Simulation summary

When tetragonal Ti-Ni-Pd compound TiNi6Pd (space group P4/mmm, tetragonal) is calculated with r2SCAN, the average volume per atom is 12 Å3/atom.

We ran HSE06 on monoclinic Y6SnTe3S2 (space group C2/m, monoclinic) and found that its calculated energy band gap is 0.0 eV.

We ran r2SCAN on NiPt2Sn4 (space group C2/m) and found that its formation enthalpy is -0.4 eV atom⁻¹.

When (H3O)Na3(UO2)2(SeO3)4·H2O (space group P-1) is calculated with r²SCAN+rVV10, the electron DOS effective mass is 31 m₀, the CB effective density of states at 300 K is 4.4e+21 cm^-3, the energy distance from the lowest conduction band to the next is 0.00 eV, the effective mass of a hole (m*_h) is 8.7 m₀, the intralayer hole effective mass is 7.4 m₀ and the density of states effective mass of holes is 7.2 m₀.

When orthorhombic Mn-Fe-Co compound MnFeCo6 (space group Amm2, orthorhombic) is calculated with r2SCAN, the single-crystal elastic constant C11 is 364 GPa, the single-crystal elastic constant C12 is 149 GPa, the single-crystal elastic constant C13 is 61.3 GPa, the single-crystal elastic constant C22 is 279 GPa, the single-crystal elastic constant C23 is 149 GPa and the single-crystal elastic constant C33 is 358 GPa.

We ran r²SCAN+rVV10 on monoclinic LaPSe4 (space group P2_1/m, monoclinic) and found that its single-crystal elastic constant C44 is 5.0 GPa, its single-crystal elastic constant C55 is 13.1 GPa, its single-crystal elastic constant C66 is 4.8 GPa, its single-crystal elastic constant C15 is 6.0 GPa, its single-crystal elastic constant C25 is -1.0 GPa and its single-crystal elastic constant C35 is 1.0 GPa.

We ran r2SCAN on Sc4CoSb (space group C2/c) and found that its magnetic moment on the cobalt atom is -0.25 Bohr magnetons.

When La2CuTiSe5 (space group Cmc21) is calculated with r2SCAN, the V_zz at the Cu nucleus is 4.02 ×10²¹ V/m², the EFG asymmetry parameter η at the Cu site is 0.25, the Cu quadrupolar coupling magnitude is 21.4 MHz, the Cu NQR frequency ν_NQR (highest line) is 10.8 MHz, the V_zz at the Ti nucleus is 2.79 ×10²¹ V/m² and the EFG asymmetry parameter η at the Ti site is 0.17.